formula  space group  case  method  dopant formation energy at mid-gap [eV]
Cd3SiO5  P4/nmm  Na_Cd center  the study of a defect (r2SCAN, against HSE06's band edges, with one trapped carrier's self-interaction removed)  0.94
CuZn2ScO4  P-3m1  Li_Zn center  the study of a defect (r2SCAN+rVV10, against HSE06's band edges)  -0.06
BiAs3O6  P-1  Ge on As's site  the study of a defect (r2SCAN+rVV10, against HSE06's band edges)  1.63
AgAlSn2S4  P21/c  In_Sn center  the study of a defect (r2SCAN+rVV10, against HSE06's band edges)  0.56
Sr10PbBi4HfO24  P-1  Na on Sr's site  the study of a defect (r2SCAN, against HSE06's band edges)  1.06
YAl3N4  Pmc21  Be on Al's site  the study of a defect (r2SCAN, against HSE06's band edges)  1.65
Rb2LaTi2O6F  I4/mmm  Al_Ti center  the study of a defect (r2SCAN, against HSE06's band edges)  1.45
ordered Cs0.5Rb0.5In0.5Ga0.5O2  I-4  Zn_Ga center  the study of a defect (r2SCAN, against HSE06's band edges, with one trapped carrier's self-interaction removed)  0.66